Computed values

1. Ti₃Pt (space group Pm-3n): vdW-DF-cx formation energy per atom -0.68 eV per atom
2. HfZrTa₂Ge₂ (space group I4mm), V_Zr× defect, calculated in a cell of 30 atoms: r2SCAN density of states within about 0.4 eV of the Fermi energy 0.545 states/eV per atom
3. SrPdSb (space group P6₃/mmc): PBEsol formation energy per atom -0.89 eV per atom
4. Ni₂Ge₃O₈ (110) (space group C2/m), film thickness 4.9 Å: CHGNet 0.3.0 (machine-learned potential) specific surface energy 0.86 J m-2